Calculated properties

Sr2MgTeO6 (C2/m), S substituting for O (5-fold site), 1 in 24; HSE06 hybrid DFT; substitution energy 3.94 eV
ordered Sn0.25Ge0.75Te (Pm, No. 6), substitutional copper impurity at the germanium site (site 2 of 3), substituted fraction x = 1/12; HSE06 hybrid DFT (remark: doubtful: it includes the strain energy of another functional's geometry); substitution energy 0.00 eV
MgScGa6 (P4/mmm, No. 123), substitutional cadmium impurity at the gallium site (site 1 of 2), substituted fraction x = 1/24; DFT (PBEsol); substitution energy 0.28 eV
GeSi11 (R3), Sn substituting for Ge, 1 in 4; SCAN (remark: doubtful: it includes the strain energy of another functional's geometry); substitution energy 0.62 eV
ordered TaSe1.5Te0.5 (P-6m2, No. 187), substitutional chlorine impurity at the selenium site (site 3 of 3), substituted fraction x = 1/18; rev-vdW-DF2; substitution energy -0.83 eV
In3GaPSb3 (P1), Sn substituting for P, 1 in 4; r2SCAN meta-GGA; substitution energy 1.10 eV
HfNb2C3 (P-3m1, No. 164), substitutional titanium impurity at the niobium site, substituted fraction x = 1/8; r2SCAN meta-GGA; substitution energy -0.76 eV
AgZnBi (C2/m), Sb substituting for Zn, 1 in 8; AM05 (remark: doubtful: it includes the strain energy of another functional's geometry); substitution energy 0.65 eV
pyrochlore iridate Y2Ir2O7, substitutional chlorine impurity at the oxygen site (next to 2 Ir), substituted fraction x = 1/28; TM (remark: doubtful: it includes the strain energy of another functional's geometry); substitution energy 2.55 eV
Nb2PtSi2 (C2/m, No. 12), substitutional cobalt impurity at the platinum site, substituted fraction x = 1/6; GAM (remark: doubtful: it includes the strain energy of another functional's geometry); substitution energy -0.19 eV
PbZrO3 (Imma), Nb substituting for Zr, 1 in 6; HSE06 hybrid DFT; substitution energy 3.17 eV
MgY2N (P63/mmc, No. 194), substitutional cobalt impurity at the magnesium site, substituted fraction x = 1/8; HSE06 hybrid DFT (remark: doubtful: the cells may be in different spin or electronic states, so their differences needn't come from the stated change); substitution energy 0.28 eV
BaLa2ZnO5 (I4/mcm), Pb substituting for Ba, 1 in 4; DFT (PBEsol); substitution energy 4.06 eV
Ba2IrNiO6 (Fm-3m, No. 225), substitutional cobalt impurity at the nickel site, substituted fraction x = 1/4; DFT (PBEsol) (remark: doubtful: two programs disagree under PBEsol); substitution energy -0.56 eV
Sr3Ir2Ga4 (C2/m), La substituting for Sr (15-fold site), 1 in 12; PET-OMat-S (machine-learned potential); substitution energy -0.64 eV
Ag4Hg3Sn2Se9 (P1, No. 1), substitutional indium impurity at the mercury site (site 1 of 3), substituted fraction x = 1/6; HSE06 hybrid DFT (remark: doubtful: it includes the strain energy of another functional's geometry); substitution energy -1.06 eV
NbSnS2Se2 (P-3m1, No. 164), substitutional indium impurity at the tin site, substituted fraction x = 1/4; MACE-MPA-0 (machine-learned potential) (remark: doubtful: it includes the strain energy of another functional's geometry); substitution energy 0.02 eV
A15 Cr3Si, substitutional silver impurity at the chromium site, substituted fraction x = 1/24; HSE06 hybrid DFT; substitution energy 3.09 eV
D024 TiPd3 (P63/mmc), Mn substituting for Ti (site 2 of 2), 1 in 12; r2SCAN+rVV10 (remark: doubtful: it includes the strain energy of another functional's geometry); substitution energy 0.42 eV
W2Mo (C2/m, No. 12), substitutional manganese impurity at the tungsten site (next to 6 Mo and 2 W), substituted fraction x = 1/16; r2SCAN meta-GGA; substitution energy 0.46 eV
Ag3AsS4 (I-42m), Bi substituting for S, 1 in 32; PBEsol+D3(BJ) (remark: doubtful: it includes the strain energy of another functional's geometry); substitution energy 1.48 eV
WAl12 (Im-3, No. 204), substitutional mercury impurity at the aluminum site, substituted fraction x = 1/24; HSE06 hybrid DFT; substitution energy 0.84 eV
TiPd2 (I4/mmm, No. 139), substitutional tungsten impurity at the palladium site, substituted fraction x = 1/18; r2SCAN meta-GGA; substitution energy 2.48 eV
La2Au4GaGe3 (P-4m2, No. 115), substitutional silicon impurity at the gallium site, substituted fraction x = 1/4; r2SCAN meta-GGA; substitution energy 0.48 eV
Zr5AgSn3 (P63/mcm, No. 193), substitutional aluminum impurity at the silver site, substituted fraction x = 1/4; r2SCAN+SOC (remark: doubtful: it includes the strain energy of another functional's geometry); substitution energy -0.99 eV
Ti2Co3Sn2 (R3m, No. 160), substitutional aluminum impurity at the cobalt site (site 2 of 3), substituted fraction x = 1/12; SevenNet-0 (machine-learned potential); substitution energy 0.89 eV
Yb2CdS4 (I41/amd, No. 141), substitutional bismuth impurity at the cadmium site, substituted fraction x = 1/4; vdW-DF2; substitution energy 1.94 eV
orthorhombic GeSe, substitutional silicon impurity at the germanium site, substituted fraction x = 1/16; DFT-LDA (remark: doubtful: it includes the strain energy of another functional's geometry); substitution energy 0.39 eV
ordered CdS0.5Se0.125Te0.375 (Pm, No. 6), substitutional oxygen impurity at the sulfur site (site 2 of 4), substituted fraction x = 1/8; r2SCAN meta-GGA; substitution energy 0.04 eV
L12 TiIr3 (Pm-3m), As substituting for Ir, 1 in 24; HSE06 hybrid DFT; substitution energy -0.09 eV
MgCu4Bi (F-43m, No. 216), substitutional manganese impurity at the copper site, substituted fraction x = 1/16; r2SCAN+rVV10 (remark: doubtful); substitution energy 0.14 eV
Bi2Ge3O9 (P63/m, No. 176), substitutional titanium impurity at the germanium site, substituted fraction x = 1/6; DFT (PBEsol) (remark: doubtful: it includes the strain energy of another functional's geometry); substitution energy -4.22 eV